First-principles data

Sn3GeSi2N8 (Pm, monoclinic), neutral Va_Si (site 1 of 2), 28-atom cell, from the pure elements
functional: PET-OMat-S (machine-learned potential)
defect formation energy: 9.82 eV

tetragonal FeTe (P4/nmm), neutral Fe interstitial, 32-atom cell, Te-rich
functional: rVV10
defect formation energy: 0.48 eV

Sc5InN6 (P2/m, monoclinic), neutral Va_Sc (site 2 of 3), 24-atom cell
functional: DFT (PBE)
remark: doubtful: the moment doesn't fit the electron count, so bands are partly filled on this k-mesh
calculated width of the largest electronic gap close to EF: 0.834 eV
calculated energy separation between the highest filled and lowest empty states: 0.000 eV

MoSSe (P-6m2, hexagonal), Nb_Mo (next to 6 S), 1 in 8
functional: PBE+D3(BJ)
ΔE_sub: -0.79 eV